{"formula": "antimonselite (antimony selenide)", "case": "vanadium at the antimony position, substitutional on Wyckoff letter c (multiplicity 4), selenium coordination number 5, mean neighbour distance 2.84 Å", "xc": "HSE06", "remark": "less sure for a partly filled d or f shell; this method missed its lab check", "(0/+) thermodynamic transition level above the valence band edge [eV]": 0.28, "(0/+) thermodynamic transition level below the conduction band edge [eV]": 1.16, "(-/0) thermodynamic transition level above the valence band edge [eV]": 0.68, "(-/0) thermodynamic transition level below the conduction band edge [eV]": 0.76}
{"formula": "MgO", "sg": "Fm-3m", "case": "F on O's site next to a vacancy of Mg, charge +2, spin 3/2, about C2v symmetry, nucleus: O with 5 Mg at 2.06 to 2.08 Å, 3.01 Å from the atom with the most spin, mean of 2 alike", "xc": "HSE06", "remark": "HSE06, which gave the structure, may spread the hole too far", "isotropic part of the ¹⁷O hyperfine tensor [MHz]": -6.50, "A_dip(¹⁷O) (A∥ = A_iso + 2A_dip) [MHz]": -7.35, "¹⁷O quadrupolar coupling constant CQ [MHz]": -1.89, "nuclear quadrupole coupling asymmetry η": 0.16, "site spin magnetisation (Voronoi-cell integration) [electrons]": 0.170, "spin-up minus spin-down s occupation in the atom's PAW sphere [electrons]": 0.004}
{"formula": "α-quartz silica", "case": "germanium–oxygen defect pair (Ge(Si)–Oᵢ), lowest-energy configuration for each charge state", "xc": "DD-r2SCAN", "remark": "not checked against measurements", "Ω_rel at q = 0 [Å3]": 18.0, "strain derivative of the formation energy in charge state 0 under tensile biaxial strain in the (001) plane [meV/%]": -44, "strain sensitivity of the defect formation energy under [100] uniaxial tensile stress, signed minimum over orientations (q = 0) [meV/%]": -23, "maximum ∂E_form/∂ε over orientations, uniaxial tension along [100] with lateral relaxation, charge state 0 [meV/%]": -15}
{"formula": "bare wurtzite ZnO(10-10)", "case": "C atom (in C3H9Si; bonded to 3 H and Si; C-Si 1.86 Å; one of 2 alike) of reacted SiMe3Cl (split into C3H9Si (on O) and Cl (on Zn)), coverage 0.75 per nm²", "xc": "r2SCAN+rVV10", "remark": "other products may be lower", "d_min(C–H) [angstrom]": 1.09, "longest C-H bond distance [angstrom]": 1.10, "vertical distance above the highest heavy atom of the adsorbate-free surface [angstrom]": 2.5}
{"formula": "F adatom on the mixed Al/Co-terminated CoAl(110) surface", "case": "fluorine overlayer of 4.4 atoms/nm² (3 per cell), most loosely bound atom at its most stable binding site, others left adsorbed", "xc": "rev-vdW-DF2", "smallest of the three fluorine vibration frequencies in the rigid-lattice approximation [1/cm]": 157, "F vibrational frequency (second highest of three modes, frozen lattice) [1/cm]": 186, "largest of the three fluorine vibration frequencies in the rigid-lattice approximation [1/cm]": 335}
{"formula": "a-GaZnO (Ga:Zn = 1:2)", "case": "Zn atom (bonded to 4 O; 3.63 Å from the defect) at an O vacancy (charge +2; the missing O was bonded to 2 Ga and 1 Zn; nearest metals Zn at 2.8 Å, Ga at 2.9 Å, Ga at 3.0 Å, Zn at 3.0 Å and Ga at 3.3 Å)", "xc": "r2SCAN", "remark": "such values missed their lab check; a learned potential made the glass; includes a lasting rearrangement of the glass", "nuclear quadrupole coupling constant C_Q of ⁶⁷Zn [MHz]": 22.5, "asymmetry parameter of the nuclear quadrupole interaction": 0.58}
{"formula": "H adsorbed as a single atom on NiSi(111) with Ni/Si termination and 7.8 Ni per nm² preadsorbed", "case": "simulation cell of 1.16 nm² in the surface plane", "xc": "rev-vdW-DF2", "net atoms-in-molecules (AIM) charge of the adsorbate [e]": -0.24, "work function change upon adsorption, ΔΦ [eV]": 0.08, "wavenumber of the stiffest harmonic adsorbate mode [1/cm]": 1383}
{"formula": "H in place of one Mo atom 1.7 Å below the Si-terminated hexagonal MoSi2(10-11) surface", "case": "H sits at the side of the vacancy, whose formation is included", "xc": "rev-vdW-DF2", "remark": "this method missed its lab check on pure metals; metastable, as the impurity lies lower away from the site", "energy to substitute H for Mo, with H from ½ H₂(g) and Mo returned to Mo(s) [eV]": 2.36, "segregation energy relative to the equivalent site 4.6 Å below the surface (negative if this site is favored) [eV]": -1.08}
{"formula": "substitutional W on the Sc site at the Al₃Sc(111)/Ti(0001) coincidence interface", "case": "preferred site, one solute per 0.87 nm², interface cell of 1:4 surface cells, relative rotation 0°, strain applied to Ti -1.6% and -1.6%", "xc": "r2SCAN", "remark": "an idealized interface, with no sites tried inside the Ti", "minimum W-Al distance from the solute [angstrom]": 2.72, "minimum W-Ti distance from the solute [angstrom]": 3.01, "Hirshfeld magnetic moment of the tungsten solute [μ_B]": 0.00, "Voronoi volume of the W solute [Å3]": 16.3}
{"formula": "HfSiO₄ in non-crystalline form", "case": "reaction Si-O + NH3 → Si-NH2 + H-O of one molecule with one Si-O bond, one site chosen for a low-lying TS, d(Si–O) = 1.6 Å, ∠Si–O–Si = 130°, 4 O on the attacked Si, 2 Si on the leaving O", "xc": "transition-state theory on r2SCAN+rVV10", "remark": "not checked against measurements; a learned potential made the glass; other bonds change too; the search is unsure in glasses with a metal; includes the molecule's move from another atom, where it may react more easily; the attacked bond doesn't fully break; no tunnelling or back reaction", "base-10 logarithm of the unimolecular rate constant in s⁻¹ for reaction of the pre-reactive complex at 400 °C": 2.7, "base-10 logarithm of the unimolecular rate constant in s⁻¹ for reaction of the pre-reactive complex at 900 °C": 7.2}
{"formula": "Si-O bond breaking by H2O in the water-solvated SiF₃-OSiH₃ cluster model of SiO₂", "case": "+2 explicit H2O, pure H2O, associative", "xc": "r2SCAN-D4/SMD//B3LYP-D4", "remark": "this method missed its lab check", "ΔG_TS4 relative to the sum of the isolated reactants (Si-O scission, T = 25 °C) [kJ/mol]": 27.4, "relative free energy of the product complex (PC) at 25 °C, with the sum of the isolated reactants set to zero [kJ/mol]": 18.6}
{"formula": "Si2N2O", "sg": "Cmc21", "case": "O on N's site, net spin 0 μB at charge -1 and 1 μB at charge -2, in a metastable form at charge -1", "xc": "r2SCAN", "remark": "one charge is never the lowest (negative U)", "configuration coordinate displacement ΔQ for the -1/-2 transition [amu^½ Å]": 4.95, "maximum atomic displacement between charge states -1 and -2 [angstrom]": 0.48}
{"formula": "4H-silicon carbide", "sg": "P6₃mc", "case": "aluminum–oxygen defect pair (Al(Si)–O(C)), 4H polytype, charge 0, spin 1/2, on the hexagonal site of C and the quasi-cubic site of Si, about C1 symmetry, nucleus: Si with 4 C at 1.87 to 1.89 Å, 2.9 Å from the atom with the most spin, the 3rd highest in isotropic coupling's size of 3 such", "xc": "HSE06", "site spin magnetisation (Voronoi-cell integration) [electrons]": 0.031, "spin-up minus spin-down s occupation in the atom's PAW sphere [electrons]": 0.003, "net p-electron spin within the atom's projector augmented-wave sphere [electrons]": 0.004, "d-projected spin magnetization within the atom's PAW sphere [electrons]": 0.008}
{"formula": "Si–N bond-breaking reaction of Si(NH₂)₂(OH)-N(SiH₃)₂ (a cluster representing silicon nitride) with F⁻ and NH₄⁺ in water", "case": "associative mechanism, 3 additional explicit waters, preformed etchant complex at 1 mol/L", "xc": "LC-ωPBE-D3(BJ)/SMD//B3LYP-D4", "remark": "this method missed its lab check", "Gibbs free energy of the reactant complex relative to the separated reactants at 25 °C [kJ/mol]": 11.2, "Gibbs free energy of the first transition state (Si-F bond formation) relative to the separated reactants at 25 °C [kJ/mol]": 51.7, "relative Gibbs energy of intermediate 1 (adduct, 25 °C, separated reactants = 0) [kJ/mol]": 1.8, "ΔG of TS2 vs. separated reactants (H transfer, 25 °C) [kJ/mol]": 40.0, "G(INT2, adduct) − G(separated reactants) at 25 °C [kJ/mol]": 28.6, "TS3 free energy relative to the reactants at infinite separation (Si-O bond-forming step with H transfer, T = 25 °C) [kJ/mol]": 53.2}
{"formula": "ruthenium substituting for copper at the coincidence interface between Al-terminated θ-CuAl₂(001) and N-terminated WC-type TaN(0001)", "case": "area per solute 1.08 nm², supercell with 3:15 surface cells, rotation angle 15°, in-plane strains in TaN of 0.1% and -3.7%", "xc": "PBEsol", "remark": "not checked against measurements; an idealized interface, with no sites tried inside the TaN", "min E_seg vs. substitutional solute in bulk CuAl₂ (E_seg < 0: segregation favored) [eV]": -0.30}
{"formula": "δ-phase ZnCl₂(100)", "case": "reaction ZnI2* → Zn vacancy + ZnI2(g) at a top Zn atom (originally bonded to 4 Cl), lateral cell area of 1.82 nm²", "xc": "HSE06-D3(BJ)//r2SCAN+rVV10", "remark": "not checked against measurements", "desorption energy (E_des) of the etch product [eV]": 2.68}
{"formula": "polar orthorhombic (Pca21) HfO2 with Eu on 18.8% of the cation sites and compensating vacancies on 4.69% of the O sites", "case": "stress-free, one quasi-random Hf26Eu6O61 cell, single domain, axis 1 the long one and 3 along the polarization as counted from fluorite", "xc": "r2SCAN+rVV10", "remark": "not checked against measurements; the polar phase is strongly distorted; a more distorted form of the stress-free polar phase is lower", "elastic tensor component C44 [GPa]": 70, "elastic tensor component C55 [GPa]": 62, "elastic tensor component C66 [GPa]": 70}
{"formula": "HI(ads) → H(ads) + I(ads) on Ru(0001) at 11.8 nm⁻² F precoverage", "case": "simulation cell of 1.02 nm² in the surface plane", "xc": "rev-vdW-DF2", "iodine-hydrogen distance in the activated complex (bond being broken) [angstrom]": 1.73, "TS imaginary mode frequency with a frozen slab (absolute value) [1/cm]": 566, "Bader charge on the adsorbate in the transition state (net) [e]": 0.29, "ΔE_ZPE‡ for the forward reaction [eV]": -0.06}
{"formula": "single Zr atom on freestanding InSe monolayer with one Se vacancy in the top Se layer", "xc": "r2SCAN+rVV10", "remark": "not checked against measurements; leaving the opening costs more", "permeation barrier across the sheet, referenced to the lowest-energy site [eV]": 1.74}
{"formula": "an O vacancy holding one H in amorphous In-Si-Zn oxide (In:Si:Zn = 3:1:2)", "case": "mean over sites", "xc": "HSE06 (relaxed in HSE06)", "remark": "a learned potential made the glass; not checked against measurements; the RPA puts such levels lower in energy; some of its traps are shallow in r2SCAN, and may ionise in a larger cell; at some sites another trap is over 1 eV lower", "(-/+) thermodynamic transition level below the conduction band edge [eV]": -0.56, "trap depth below EC of the (+1/-1) level, after any downhill migration hop in each charge state [eV]": -0.74}
{"formula": "*N₂O → *N₂ + *O on CO*-precovered Mo(110), 10.7 CO* nm⁻²", "case": "simulation cell of 1.12 nm² in the surface plane", "xc": "RPBE//rev-vdW-DF2", "remark": "not checked against measurements; an adsorbed state may be short-lived; the layer rearranges into a higher form than its reference, and a lower one may exist", "reaction energy for separately adsorbed reactants and products [eV]": -2.43}
{"formula": "alpha-Al2O3", "sg": "R-3c", "case": "Sn on Al's site, net spin 0 μB at charge +1 and 1 μB at charge 0", "xc": "HSE06", "remark": "one charge is never the lowest (negative U)", "configuration coordinate displacement ΔQ for the +1/0 transition [amu^½ Å]": 2.53, "maximum atomic displacement between charge states +1 and 0 [angstrom]": 0.19}
{"formula": "substrate-free Hf₀.₅Zr₀.₅O₂ film with a thickness of 6 cation layers, cut parallel to the (001) plane of the polar Pca21 crystal", "case": "polar axis along c, alternating Hf/Zr layers, 2 OH⁻ added to the positive face and 2 H⁺ to the negative face per 1×2 cell (53 Å²)", "xc": "one-shot HSE06 on r2SCAN+rVV10 orbitals and geometries", "remark": "not checked against measurements; rough, as the bare film leaves this phase", "ΔE per surface charge pair added by H₂O uptake, vs. the bare slab (negative if favorable) [eV]": -0.624}
{"formula": "non-crystalline In–Ga–Zn oxide with [In]:[Ga]:[Zn] = 5:1:6", "case": "O atom (bonded to 2 In and 2 Zn; 3.13 Å from the defect) at interstitial H (charge +1; as a hydroxyl; nearest metals In at 2.6 Å, In at 2.7 Å, In at 2.7 Å, Zn at 2.9 Å and Ga at 2.9 Å)", "xc": "HSE06 on r2SCAN geometries", "remark": "such values missed their lab check; a learned potential made the glass; includes a lasting rearrangement of the glass; the sign means little, as η is near 1", "nuclear quadrupole coupling constant C_Q of ¹⁷O [MHz]": -2.63}
{"formula": "wurtzite aluminum nitride", "sg": "P6₃mc", "case": "germanium–oxygen defect pair (Ge(Al)–O(N)), charge +1, spin 1/2, about Cs symmetry, nucleus: Al with 4 N at 1.87 to 1.90 Å, 3.09 Å from the atom with the most spin, mean of 2 alike", "xc": "r2SCAN on HSE06 geometries", "remark": "this charge is never the stable one; the isotropic part lacks core polarization", "²⁷Al isotropic hyperfine coupling constant [MHz]": 21.9, "axial part b of the aluminum-27 hyperfine interaction (A∥ = A_iso + 2b) [MHz]": 1.61}
{"formula": "ordered Sc₀.₁₂₅Al₀.₈₇₅N", "sg": "Cm", "case": "calcium at the scandium position, alloy with an ordered atomic arrangement", "xc": "DD-RSH-CAM", "shortest Ca–N separation, defect charge +2 [angstrom]": 2.20, "Δr(Ca) from the lattice site, q = +2 [angstrom]": 0.11, "shortest Ca–N separation, defect charge +1 [angstrom]": 2.15, "Δr(Ca) from the lattice site, q = +1 [angstrom]": 0.12, "shortest Ca–N separation, defect charge 0 [angstrom]": 2.16, "Δr(Ca) from the lattice site, q = 0 [angstrom]": 0.11}
{"formula": "the transition state of the gas-phase oxidative addition Ir(acac)(cod) + CH4 → IrH(acac)(CH3)(cod)", "case": "singlet path; acac: acetylacetonate, cod: 1,5-cyclooctadiene", "xc": "ωB97X-D3(BJ)", "breaking carbon–hydrogen bond distance [angstrom]": 1.50, "Mayer bond order of the scissile carbon–hydrogen bond": 0.41, "d(Ir–C) of the forming bond [angstrom]": 2.21, "MBO of the forming Ir–C bond": 0.65, "d(Ir–H) of the forming bond [angstrom]": 1.61, "MBO of the forming Ir–H bond": 0.58}
{"formula": "rutile SnO₂, clean (110) surface", "case": "ordered monolayer of the alcohol C4H10O (R-OH → RO* + H*, R = butyl, H* on a surface anion)", "xc": "BEEF-vdW on rev-vdW-DF2 geometries", "remark": "this kind of calculation missed its lab check; sensitive to the slab's thickness; at one density or more, protons moved, so the layer isn't quite the equation's product", "molecular areal density of lowest energy per molecule (candidates 2.33, 3.11 and 4.66) [molecules/nm²]": 2.33}
{"formula": "one V atom on a free-standing octahedral (1T) TiS₂ monolayer missing one S atom from the upper face and a nearest S atom from the lower face", "case": "adsorption site, 46-atom periodic sheet", "xc": "r2SCAN+rVV10", "work function on the adatom side of the sheet [eV]": 5.16}
{"formula": "monoclinic ZrO2", "sg": "P21/c", "case": "F on O's site next to interstitial F, charge +1, spin 1/2, on the O site with 3 Zr at a mean 2.09 Å, about C1 symmetry, nucleus: Zr with 7 O at 2.05 to 2.27 Å, 3.53 Å from the atom with the most spin", "xc": "DD-PBE0 on HSE06 geometries", "remark": "the isotropic part is numerically unsure by about 3 MHz; the isotropic part lacks core polarization", "isotropic hyperfine parameter a for zirconium-91 [MHz]": 1.60}
{"formula": "the product complex of the gas-phase ligand exchange BBr3 + Al(N(CH3)2)3 → BBr2N(CH3)2 + Al(N(CH3)2)2Br", "case": "singlet", "xc": "ωB97X-D3(BJ)", "entropy change from the isolated reactants at 298 K and 1 bar [J/(mol K)]": -221.1, "B–N distance for the extra bond between the two reactants [angstrom]": 1.60, "B-N Mayer bond order (extra bond between the reactants)": 0.88, "Σq_Hirshfeld (atoms of reactant 1) [e]": -0.36}
{"formula": "C adatom with one dangling bond and three Si back-bonds, positioned over a second-layer C, near the 4H-SiC/SiO₂ interface on the polar faces", "case": "0.5 Å into the amorphous SiO2 from interface 1, the Si face, (0001), of 4H-SiC against SiO2, total charge 0, reaction: C• + HF → C-F + H", "xc": "r2SCAN+rVV10", "remark": "one path at one site in one model; a route with other bond changes is lower; the released atom ends up bonded, not free; an end point may not be fully relaxed; the climb out of an intermediate well exceeds this barrier; more than one step, with one saddle converged; not checked against measurements", "reverse reaction barrier [eV]": 1.91}